DFT results

1. p(2×2)-O on Ru(0001) at a quarter monolayer in hcp hollows, band of the antisymmetric Pt-C stretch of CH3 bonded to Pt (one mode per cell) at the reacting site after the step Pt(MeCp)Me3 → Pt(MeCp)Me2* + Me*, cell area 1.0 nm²: rev-vdW-DF2 (remark: such values missed their lab check in r2SCAN+rVV10; the product may have lower forms) harmonic vibrational frequency 505 1/cm
2. α-Al2O3(0001) (hydroxylated, bridging OH: 15.3 nm⁻²), band of the C-C stretch of CH bonded to two C and Ru (one mode per cell) at the reacting site after the step O-H* + RuCp2 → O-Ru(C5H5)* + CpH, cell area 1.4 nm²: PBEsol (remark: such values missed their lab check in r2SCAN+rVV10; the product may have lower forms) harmonic vibrational frequency 1101 1/cm
3. rhombohedral LaAlO3 [R-3c], interstitial H, charge -1, Ci symmetry, local vibrational mode: the 2nd highest of 3: PBEsol at r2SCAN's lattice vibrational wavenumber in the harmonic approximation using a cell with 80 sites and a single k point 1042 1/cm
4. amorphous InGaZnO4 slab bearing 6.9 OH per square nanometer of surface, band of the O-H stretch of OH bonded to Ga (one mode per cell) at the reacting site before the step O-H* + O-SiH3* → (O)2SiH2* + H2 (earlier: SiH3(NiPr2) binds at O-H and loses NiPr2 as HNiPr2), cell area 1.2 nm²: PBEsol (remark: such values missed their lab check in r2SCAN+rVV10; one small patch, and a learned potential made the glass) harmonic vibrational frequency 3705 1/cm
5. 4H-SiC [P63mc], Si on C's site next to Ti on Si's site, 4H polytype, charge +3, Cs symmetry, local vibrational mode: the 3rd highest of 6, mostly of atoms other than the defect's Si, in a phonon gap: HSE06 at r2SCAN's lattice (remark: its lab check passed, but had no case like this; the ground state's spin is unsure) harmonic frequency 690 1/cm
6. amorphous SiO2 slab bearing 4.1 OH per square nanometer of surface, band of the Si-O stretch of OH bonded to Si (mixed with the motion of the slab's own bonds; 4 modes per cell) at the reacting site after the step O-H* + SiMe3(NEt2) → O-SiMe2(NEt2)* + CH4, cell area 1.5 nm²: rev-vdW-DF2 (remark: such values missed their lab check in r2SCAN+rVV10; one small patch, and a learned potential made the glass; the product may have lower forms) ω_harm (intensity-weighted mean) 942 1/cm
7. bare Mo(110), band of the up-and-down vibration of H bonded to three Mo (mixed with the in-plane vibration of H bonded to three Mo; 3 modes per cell) at the reacting site after the step SiH2* → SiH* + H* (earlier: SiH4 dissociates at its bond to H, then the fragment gives H to the face), 1.1 nm² cell: rev-vdW-DF2 (remark: such values missed their lab check in r2SCAN+rVV10; the product may have lower forms) ω_harm (intensity-weighted mean) 1133 1/cm
8. alpha-quartz GeO2 [P3121], Si on Ge's site, charge 0, C2 symmetry, local vibrational mode: the 2nd highest of 10: r2SCAN (remark: its lab check passed, but had no case like this; may lie within the host's longitudinal optical band) harmonic frequency 1019 1/cm, harmonic frequency with the defect's ²⁸Si replaced by ³⁰Si 1012 1/cm
9. otherwise hydrogen-covered silicon (110) face, band of the rock of SiH2 bonded to Cl and Ge (one mode per cell) at the reacting site after the step SiH2Cl2(g) → SiH2Cl* + Cl* (at two bonded surface atoms (bare Si and bare Ge)), cell area 1.3 nm²: r2SCAN+rVV10 (remark: the product may have lower forms) harmonic vibrational frequency 475 1/cm, harmonic frequency ω of the deuterated analog (D for H) 369 1/cm
10. Ge, defect pair of O in an interstitial position and a substitutional P dopant (O_{i}–P_{Ge}), at the measured lattice, charge +1, Cs symmetry, local vibrational mode: the highest of 4, shared by the defect's O and P: HSE06 vibrational wavenumber in the harmonic approximation using a cell with 64 sites and a single k point 1023 1/cm
11. zinc-blende GaP [F-43m], N on P's site next to interstitial H, charge +1, C3v symmetry, local vibrational mode: the 3rd highest of 4, 2-fold degenerate: r2SCAN harmonic frequency 456 1/cm, vibrational wavenumber in the harmonic approximation using a cell with 64 sites and a single k point 457 1/cm, harmonic LVM frequency ω after D-for-H substitution at the defect 434 1/cm, harmonic LVM frequency (defect nitrogen as ¹⁵N instead of ¹⁴N) 443 1/cm
12. cubic Y2O3 [#206], defect pair of H in an interstitial position and a Hf substitutional on Y (H_{i}–Hf_{Y}), charge 0, C1 symmetry, local vibrational mode: the 3rd highest of 3: r2SCAN harmonic frequency 942 1/cm, harmonic LVM frequency ω after D-for-H substitution at the defect 696 1/cm
13. (0001) surface of β-Si3N4 bearing 6.0 NH2 and 6.0 NH per square nanometer, band of the N-H stretch of hydrogen-bonded NH2 bonded to Hf and Si (one mode per cell) at the reacting site after the step N-H* + HfI4 → N-HfI3* + HI, cell area 1.5 nm²: PBEsol (remark: such values missed their lab check in r2SCAN+rVV10; the product may have lower forms) harmonic vibrational frequency 2997 1/cm
14. Al1 N1, defect pair of interstitial N and a Si substitutional on Al (N_{i}–Si_{Al}), charge +1, Cs symmetry, local vibrational mode: the highest of 2, mainly a stretch of N-N: HSE06 at r2SCAN's lattice harmonic frequency 1420 1/cm
15. baddeleyite (ZrO2), defect pair of a N substitutional on O and an Al substitutional on Zr (NO–AlZr), charge +3, at a 3-fold site of O, C1 symmetry, local vibrational mode: the 2nd highest of 2, an asymmetric O-N-O stretch: RPBE at r2SCAN's lattice (remark: its lab check passed, but had no case like this) vibrational wavenumber in the harmonic approximation using a cell with 72 sites and a single k point 952 1/cm
16. CuAu-I ordered InGaAs2 [P-4m2], Si on In's site next to Zn on Ga's site, In and Ga in alternate (001) planes (the real alloy is mostly random), charge 0, C1 symmetry, local vibrational mode: the 3rd highest of 3: PBEsol at r2SCAN's lattice vibrational wavenumber in the harmonic approximation using a cell with 64 sites and a single k point 341 1/cm
17. hexagonal La2O3 [P-3m1], Hf on La's site next to interstitial H, charge 0, at a 4-fold site of O, Cs symmetry, local vibrational mode: the 3rd highest of 5: r2SCAN harmonic frequency 818 1/cm, vibrational wavenumber in the harmonic approximation using a cell with 70 sites and a single k point 812 1/cm, harmonic LVM frequency ω after D-for-H substitution at the defect 620 1/cm
18. amine-functionalized monoclinic HfO2(001) (3.8 bridging NH2 per nm², 3.8 bridging OH per nm²), band of the antisymmetric deformation of CH3 bonded to Si (6 modes per cell) at the reacting site after the step N-H* + SiMe3(NMe2) → N-SiMe3* + HNMe2, cell area 1.1 nm²: PBEsol (remark: such values missed their lab check in r2SCAN+rVV10; the product may have lower forms) ω_harm (intensity-weighted mean) 1395 1/cm
19. As1 Ga1, defect pair of H in an interstitial position and a B substitutional on Ga (H_{i}–B_{Ga}), charge -1, C3v symmetry, local vibrational mode: the 2nd highest of 4, a bend or wag of H across its bond to B, 2-fold degenerate: PBEsol at r2SCAN's lattice vibrational wavenumber in the harmonic approximation using a cell with 64 sites and a single k point 952 1/cm
20. clean Ir(111) surface, band of the Ir-H stretch of IrH bonded to 9 Ir (one mode per cell) at the reacting site before the step Et* + H* → C2H6 (earlier: C2H6 dissociates at a bond to H), cell area 1.0 nm²: rev-vdW-DF2 (remark: such values missed their lab check in r2SCAN+rVV10) harmonic vibrational frequency 2133 1/cm
21. anatase TiO2 [I41/amd], Al on Ti's site next to N on O's site, charge +1, C1 but nearly Cs symmetry, local vibrational mode: the only one, mainly a stretch of O-N: RPBE at r2SCAN's lattice (remark: its lab check passed, but had no case like this) harmonic frequency 1130 1/cm
22. GaN(0001) surface with 75% of the surface Ga sites terminated by OH and 25% by H2O, band of the torsion of OH bonded to Ga (mixed with the Ga-O stretch of OH bonded to Ga; the highest in wavenumber of 4 such; one mode per cell), cell area 1.0 nm²: PBEsol (remark: the slab has an unscreened polarization field; another conformer than in r2SCAN+rVV10) harmonic vibrational frequency 679 1/cm
23. In1 P1, defect pair of H in an interstitial position and the P vacancy (H_{i}–V_{P}), charge 0, C2v symmetry, local vibrational mode: the 3rd highest of 3, a bend or wag of H across its bonds to In and In: RPBE at r2SCAN's lattice (remark: the cell may be too small; may depend on the cell's size and k-points) harmonic frequency 552 1/cm
24. zinc-blende ZnSe [F-43m], Cl on Se's site next to Li on Zn's site, charge 0, C3v symmetry, local vibrational mode: the 2nd highest of 2: r2SCAN harmonic frequency 319 1/cm, vibrational wavenumber in the harmonic approximation using a cell with 64 sites and a single k point 315 1/cm, ω_harm (⁶Li substituted for ⁷Li at the defect Li) 342 1/cm